Compound  Symmetry  Case  Functional  Remark  Result
FeNiP  Pnma, orthorhombic  (100) slab, slab: large  r2SCAN  -  E$_{ads}$(F) from r2SCAN -1.10 eV
RhIr3Si2  P21/m  (013) surface  r2SCAN  -  surface energy per unit area 2.17 J m⁻²
Be$_2$AlCN  P6$_3$cm, hexagonal  (21-30) slab  r2SCAN  -  surface energy per unit area 2.04 J m⁻²
Au$_3$Sc$_2$GaO$_6$  C2/m, monoclinic  -  r2SCAN  -  magnetic moment 0.00 μ_B/atom
Ti$_3$O$_3$N$_2$  Cmcm, orthorhombic  -  HSE06  -  calculated minimum direct band gap 3.46 eV; crystal density 3.98 g/cm3; formation energy with respect to competing phases 52 meV atom⁻¹
CuSbTe  P-3m1, trigonal  (0001) slab  r2SCAN  -  surface energy per unit area 0.30 J m⁻²
HgGeTeO$_6$  P312, trigonal  -  r2SCAN+rVV10  -  shear modulus 41 GPa; elastic modulus 112 GPa
Cu$_6$Cd$_5$ZnAl$_6$S$_{18}$  Cm, monoclinic  nonmagnetic calculation  r2SCANh  -  calculated bandgap 1.91 eV
zirconium dialuminide  P6/mmm, hexagonal  -  r2SCAN  -  mean atomic volume 17.9 Å^3/atom
AgSc(CO3)2  R-3  -  G0W0@r2SCAN (with r2SCAN's spin-orbit coupling added)  -  minimum vertical band gap from one-shot GW with spin-orbit coupling 6.10 eV; calculated energy difference between the lowest direct and fundamental quasiparticle gaps (G₀W₀ including spin–orbit coupling) 0.29 eV
LaNi$_2$P$_2$  I4/mmm, tetragonal  (103) slab  RPBE  -  adsorption energy of atomic hydrogen at the GGA-RPBE level 0.14 eV; adsorption energy of atomic sulfur at the GGA-RPBE level -1.11 eV; hydrogen adsorption energy minus sulfur adsorption energy calculated with the RPBE functional 1.25 eV
ZnSc4Hf(AsO4)6  Imm2  (100) surface  r2SCAN  -  surface energy per unit area 0.69 J m⁻²
MgTi$_3$N$_4$  Pm-3m, cubic  -  r2SCAN  -  mean atomic volume 9.5 Å^3/atom
AgMgAlS3  Cc  -  r2SCAN+rVV10  -  calculated bandgap 2.80 eV
Os$_2$TiGe  Fm-3m, cubic  elements: metals  r2SCAN  -  minimum swap energy ΔE$_{swap}$ over pairs of unlike atoms 0.68 eV
Pt5Ga3  Cmmm  (100) surface  r2SCAN  -  WF 4.54 eV
Mg$_{21}$Ti$_6$O$_{26}$  Fm-3m, cubic  -  r2SCAN  -  bulk modulus B$_0$ 175 GPa
LiN$_3$O$_4$·2H$_2$O  C2/c, monoclinic  -  r2SCAN+rVV10  -  magnetic moment 0.00 μ_B/atom
Rh$_2$Hg$_5$As$_4$  P4/mnc, tetragonal  -  r2SCAN+rVV10  -  mean atomic volume 20.9 Å^3/atom
BiScO4  Cmmm  -  G0W0@r2SCAN  -  bandgap calculated with G0W0 1.99 eV
Cs$_2$K$_3$Li$_3$BaMgNi$_2$As$_4$S$_4$  P-1, triclinic  -  HSE06  -  calculated minimum direct band gap 1.76 eV; calculated electronic band gap E$_g$ with SOC included 1.71 eV
La5Y3O12  I213  (111) surface  r2SCAN  -  surface energy per unit area 0.85 J m⁻²
germanium monosulfide  P2$_1$/m, monoclinic  -  r2SCAN+rVV10  -  shear modulus 27 GPa; elastic modulus 64 GPa
TaCr2  Fd-3m  -  PBEsol  -  shear modulus 86 GPa; elastic modulus 233 GPa
KYbP$_2$O$_7$·2H$_2$O  P2$_1$/c, monoclinic  -  r2SCAN  -  mean atomic volume 11.7 Å^3/atom
Na3Fe6Co18SiP14  Cmm2  -  r2SCAN  -  magnetic moment 0.00 μ_B/atom
HfNbC2  P4/nmm  (001) surface  r2SCAN  on (001), with the saddle 0.01 eV below the gas  DFT-r2SCAN reaction barrier for H$_2$O dissociation starting from the free molecule and clean surface 0.00 eV
LuScAl$_2$O$_6$  P2$_1$/m, monoclinic  (121) slab, against: InP  r2SCAN  -  semilocal IP 7.41 eV; electron affinity (semilocal DFT) 2.00 eV
Ba9Nb10O30  P-1  -  r2SCAN  -  elongation of the equilibrium crystal shape 1.02; flatness of the equilibrium crystal shape 1; proportion of the equilibrium particle surface occupied by the dominant facet type 20 %; area-weighted mean surface energy from the Wulff construction 1.26 J m⁻²; 5 nm particle formation energy -2.982 eV/atom; sphericity of the Wulff shape 0.93
Pb$_{13}$Bi$_{10}$Te$_{15}$  R3m, rhombohedral  -  r2SCAN+rVV10  -  magnetic moment 0.00 μ_B/atom
LaNi$_6$Ge$_4$  P-6m2, hexagonal  (10-11) slab, nonmagnetic calculation  r2SCAN  -  surface energy per unit area 1.36 J m⁻²
Ga3RhO6  C2/m  -  r2SCAN  -  crystal density 6.29 g/cm3; formation energy with respect to competing phases 24 meV atom⁻¹; energy of cohesion 4.87 eV/atom